{"formula": "niobium(V) oxybromide (NbOBr3)", "sg": "C2/m, #12", "xc": "rVV10", "remark": "doubtful", "hole conductivity effective mass (directional harmonic mean) [m₀]": 0.985}
{"formula": "B2Te5", "sg": "I4/m", "xc": "PBE", "hole conductivity effective mass (directional harmonic mean) [m₀]": 0.303}
{"formula": "Mo4S5Se3", "sg": "P3m1, #156", "case": "-1% isotropic strain within the (0001) plane", "xc": "GFN1-xTB (tight binding)", "remark": "doubtful: it relaxed to a cell whose proportions differ from the given one's by over 8%", "hole conductivity effective mass (directional harmonic mean) [m₀]": 1.656, "E(ε) − E(0) [meV atom⁻¹]": 2.048, "average in-plane stress (tensile positive) [GPa]": -1.790}
{"formula": "GaAlCs2S4", "sg": "C2, #5", "case": "-2.4% isotropic strain within the (001) plane", "xc": "PBEsol", "hole conductivity effective mass (directional harmonic mean) [m₀]": 1.832, "E(ε) − E(0) [meV atom⁻¹]": 4.301, "average in-plane stress (tensile positive) [GPa]": -0.838}
{"formula": "SnSrRb2IBr5", "sg": "Pmmm, #47", "xc": "PBE+D3(BJ)", "hole conductivity effective mass (directional harmonic mean) [m₀]": 0.181}
{"formula": "InSc4YN6", "sg": "C2/m, #12", "case": "+2.4% isotropic strain within the (001) plane", "xc": "r²SCAN", "hole conductivity effective mass (directional harmonic mean) [m₀]": 0.485, "average in-plane stress (tensile positive) [GPa]": 9.928}
{"formula": "ZrTiO4", "sg": "Pmmn, #59", "xc": "LDA", "remark": "doubtful", "hole conductivity effective mass (directional harmonic mean) [m₀]": 1.558}
{"formula": "GeSi6C7", "sg": "R3m, #160", "xc": "revPBE", "hole conductivity effective mass (directional harmonic mean) [m₀]": 0.627}
{"formula": "Al4P2AsSb", "sg": "Cm, #8", "xc": "PBE", "hole conductivity effective mass (directional harmonic mean) [m₀]": 0.254}
{"formula": "zinc-blende aluminum arsenide", "case": "uniaxial strain ∥ [001]: +2.4%, transverse dimensions constant", "xc": "PBE+D3(BJ)", "hole conductivity effective mass (directional harmonic mean) [m₀]": 0.238, "E(ε) − E(0) [meV atom⁻¹]": 4.453, "axial stress under uniaxial loading (tensile positive) [GPa]": 2.575}
{"formula": "Hf2PbSrO6", "sg": "P4/mmm, #123", "xc": "PBE", "remark": "doubtful", "hole conductivity effective mass (directional harmonic mean) [m₀]": 1.555}
{"formula": "Zr3S2Se4", "sg": "P-3m1, #164", "case": "with the lattice vectors of Sn3S2Se4", "xc": "rev-vdW-DF2", "hole conductivity effective mass (directional harmonic mean) [m₀]": 0.270}
{"formula": "Al2GaBN4", "sg": "Fmm2, #42", "xc": "PBE", "remark": "doubtful", "hole conductivity effective mass (directional harmonic mean) [m₀]": 0.573}
{"formula": "TiZrHf2O8", "sg": "P-42m, #111", "case": "+2.4% (001) biaxial strain, out-of-plane dimension fixed", "xc": "PW91", "remark": "doubtful", "hole conductivity effective mass (directional harmonic mean) [m₀]": 2.507}
{"formula": "SnSiO4", "sg": "P2, #3", "xc": "PBE", "remark": "doubtful", "hole conductivity effective mass (directional harmonic mean) [m₀]": 5.439}
{"formula": "AlB3N4", "sg": "Pmm2, #25", "case": "pressure: 2 GPa", "xc": "PBE+D3(BJ)", "remark": "doubtful", "hole conductivity effective mass (directional harmonic mean) [m₀]": 1.154}
{"formula": "calcium thiogallate (CaGa2S4)", "sg": "Cccm, #66", "xc": "PBEsol", "remark": "doubtful", "hole conductivity effective mass (directional harmonic mean) [m₀]": 0.717}
{"formula": "In8P7As", "sg": "Cm, #8", "case": "-3% isotropic strain within the (010) plane", "xc": "PBE", "hole conductivity effective mass (directional harmonic mean) [m₀]": 0.117, "E(ε) − E(0) [meV atom⁻¹]": 18.11, "average in-plane stress (tensile positive) [GPa]": -3.644}
{"formula": "GaAlIn4Se3S3", "sg": "Cm, #8", "case": "pressure: 1.5 GPa", "xc": "PBE+D3(BJ)", "hole conductivity effective mass (directional harmonic mean) [m₀]": 0.328}
{"formula": "KCaCO3F", "sg": "P-6m2", "xc": "revTPSS", "remark": "doubtful", "hole conductivity effective mass (directional harmonic mean) [m₀]": 1.482}
{"formula": "InB2N3", "sg": "Cmcm", "case": "at 4 GPa", "xc": "rev-vdW-DF2", "remark": "doubtful", "hole conductivity effective mass (directional harmonic mean) [m₀]": 0.903}
{"formula": "SnHfPb2O6", "sg": "P4/mmm, #123", "case": "with the lattice vectors of Pb2TiSnO6", "xc": "LDA", "hole conductivity effective mass (directional harmonic mean) [m₀]": 0.435}
{"formula": "Pt2RbCs3Cl12", "sg": "P-4m2, #115", "case": "under +2.25% shear between [001] and [100]", "xc": "PBE", "remark": "doubtful", "hole conductivity effective mass (directional harmonic mean) [m₀]": 3.639}
{"formula": "Si3GeN4SeO", "sg": "P1, #1", "case": "-1.5% isotropic strain within the (100) plane", "xc": "PBE", "remark": "doubtful", "hole conductivity effective mass (directional harmonic mean) [m₀]": 1.874}